DFT results

formula  space group  system  method  computed smallest direct gap [eV]
rhombohedral PbCdSe2  R-3m  +1% uniaxial strain along [0001]  GW (G₀W₀@r2SCAN)  1.381
rhombohedral CaCd2Zn2Te5  R3m  -  DFT (PBEsol)  0.683
Sc2S2Te  Immm  -  HSE06 hybrid DFT  2.148
Sr2LaNbO6  R-3  -  HSE06 hybrid DFT  5.092